Computed values

Task: estimate the DD-PBE0 result for Br2Pb3S2 (C2/m, No. 12).
Answer: calculated band gap 1.91 eV

Task: estimate the PBEsol result for Al2InN4Sc (P3m1, No. 156) (uniaxial [0001] strain of -3%) (remark: without LO-TO splitting).
Answer: highest zone-center phonon 790 cm⁻¹

Q: What does vdW-DF2 give for PdCuSb4 (P4/mmm)?
A: The density of states within about 0.2 eV of the Fermi level is 0.420 states/eV per atom.

Task: estimate the AM05 result for MgSSeZn (R3m, No. 160) ((10-10) biaxial strain, ε = -1%).
Answer: calculated smallest direct gap 2.105 eV

Task: estimate the PET-OMat-S (machine-learned potential) result for Ba2CoCuN (P4/mmm, No. 123).
Answer: elastic constant C44 15.82 GPa, Poisson's ratio (Hill average) 0.299, longitudinal speed of sound in a polycrystal 3.971 km/s, transverse speed of sound in a polycrystal 2.126 km/s and elastic Debye temperature 246.8 K

Q: What does HSE06+BSE give for COS (R3m, No. 160)?
A: The binding energy of the lowest direct exciton is 4.201 eV and the energy of the lowest bright exciton is 4.860 eV.

Task: estimate the LDA result for AlCa2NbO6 (Fm-3m, No. 225).
Answer: calculated smallest direct gap 3.032 eV

Q: What does HSEsol+SOC give for CGaTi3 (Pm-3m, No. 221) ((001) biaxial strain, ε = +3%)?
A: The volume is 14.4 Å³ per atom.